{"formula": "tetragonal LaIrBN", "sg": "P4/nmm", "xc": "r²SCAN", "La 5d partial density of states at the Fermi level per eV per La atom": 0.22, "La 4f partial density of states at the Fermi level per eV per La atom": 0.033, "Ir 5d partial density of states at the Fermi level per eV per Ir atom": 0.28, "B 2p partial density of states at the Fermi level per eV per B atom": 0.16, "N 2p partial density of states at the Fermi level per eV per N atom": 0.059}
{"formula": "tetragonal Ti4Bi2P", "sg": "I4/mcm", "xc": "r²SCAN", "Ti 3d partial density of states at the Fermi level per eV per Ti atom": 1.05, "Bi 6s partial density of states at the Fermi level per eV per Bi atom": 0.009, "Bi 6p partial density of states at the Fermi level per eV per Bi atom": 0.27, "P 3p partial density of states at the Fermi level per eV per P atom": 0.022}
{"formula": "V3W3Al2", "sg": "Pmm2", "xc": "r²SCAN", "V 3d partial density of states at the Fermi level per eV per V atom": 1.29, "W 5d partial density of states at the Fermi level per eV per W atom": 0.58, "Al 3p partial density of states at the Fermi level per eV per Al atom": 0.22}
{"formula": "Ti4V2Al3C3", "sg": "C2/c", "xc": "r²SCAN", "Ti 3d partial density of states at the Fermi level per eV per Ti atom": 0.65, "V 3d partial density of states at the Fermi level per eV per V atom": 1.02, "Al 3p partial density of states at the Fermi level per eV per Al atom": 0.11, "C 2p partial density of states at the Fermi level per eV per C atom": 0.032}
{"formula": "C14 LuMg2", "sg": "P63/mmc", "xc": "r²SCAN", "Lu 5d partial density of states at the Fermi level per eV per Lu atom": 1.46, "Lu 4f partial density of states at the Fermi level per eV per Lu atom": 0.001}
{"formula": "orthorhombic Tm4Ni13C4", "sg": "Cmmm", "xc": "r²SCAN", "Tm 5d partial density of states at the Fermi level per eV per Tm atom": 0.24, "Ni 3d partial density of states at the Fermi level per eV per Ni atom": 0.51, "C 2p partial density of states at the Fermi level per eV per C atom": 0.23}
{"formula": "orthorhombic ZrTi2Nb", "sg": "Pmma", "xc": "r²SCAN", "Zr 4d partial density of states at the Fermi level per eV per Zr atom": 0.78, "Ti 3d partial density of states at the Fermi level per eV per Ti atom": 0.87, "Nb 4d partial density of states at the Fermi level per eV per Nb atom": 0.70}
{"formula": "tetragonal ZrNbGe", "sg": "I4/mmm", "xc": "r²SCAN", "Zr 4d partial density of states at the Fermi level per eV per Zr atom": 0.51, "Nb 4d partial density of states at the Fermi level per eV per Nb atom": 0.59, "Ge 4s partial density of states at the Fermi level per eV per Ge atom": 0.005, "Ge 4p partial density of states at the Fermi level per eV per Ge atom": 0.12}
{"formula": "hexagonal CaZn3Sb3", "sg": "P63/m", "xc": "r2SCAN+rVV10", "Ca 3d partial density of states at the Fermi level per eV per Ca atom": 0.15, "Zn 3d partial density of states at the Fermi level per eV per Zn atom": 0.026, "Sb 5s partial density of states at the Fermi level per eV per Sb atom": 0.009, "Sb 5p partial density of states at the Fermi level per eV per Sb atom": 0.81}
{"formula": "orthorhombic Hf2AgC", "sg": "Cmcm", "xc": "r²SCAN", "Hf 5d partial density of states at the Fermi level per eV per Hf atom": 0.73, "Ag 4d partial density of states at the Fermi level per eV per Ag atom": 0.052, "C 2p partial density of states at the Fermi level per eV per C atom": 0.091}
{"formula": "orthorhombic Cs5Cd2Tl11", "sg": "Amm2", "xc": "r²SCAN", "Cd 4d partial density of states at the Fermi level per eV per Cd atom": 0.007, "Tl 6s partial density of states at the Fermi level per eV per Tl atom": 0.030, "Tl 6p partial density of states at the Fermi level per eV per Tl atom": 0.33}
{"formula": "orthorhombic Pd5Cu3", "sg": "Cmmm", "xc": "r²SCAN", "Pd 4d partial density of states at the Fermi level per eV per Pd atom": 1.08, "Cu 3d partial density of states at the Fermi level per eV per Cu atom": 0.27}
{"formula": "orthorhombic Mn4FeCo3", "sg": "Immm", "xc": "r²SCAN", "Mn 3d partial density of states at the Fermi level per eV per Mn atom": 0.21, "Fe 3d partial density of states at the Fermi level per eV per Fe atom": 0.082, "Co 3d partial density of states at the Fermi level per eV per Co atom": 0.090}
{"formula": "cubic Ti7MoN8", "sg": "Fm-3m", "xc": "r²SCAN", "Ti 3d partial density of states at the Fermi level per eV per Ti atom": 0.62, "Mo 4d partial density of states at the Fermi level per eV per Mo atom": 1.03, "N 2p partial density of states at the Fermi level per eV per N atom": 0.12}
{"formula": "orthorhombic LaY6Ni3", "sg": "Cmc21", "xc": "r²SCAN", "La 5d partial density of states at the Fermi level per eV per La atom": 0.77, "La 4f partial density of states at the Fermi level per eV per La atom": 0.12, "Y 4d partial density of states at the Fermi level per eV per Y atom": 0.75, "Ni 3d partial density of states at the Fermi level per eV per Ni atom": 0.30}
{"formula": "Sr2IrP", "sg": "P21/m", "xc": "r2SCAN+rVV10", "Sr 4d partial density of states at the Fermi level per eV per Sr atom": 0.19, "Ir 5d partial density of states at the Fermi level per eV per Ir atom": 0.36, "P 3p partial density of states at the Fermi level per eV per P atom": 0.22}